First-principles data

compound; symmetry; theory; G_VRH [GPa]; Young's modulus (Voigt–Reuss–Hill average) [GPa]; C11 [GPa]; C12 [GPa]; C13 [GPa]; C33 [GPa]
BiInSe2; R-3m; r²SCAN; 22.06; 55.28; 76.54; 21.75; 27.05; 42.25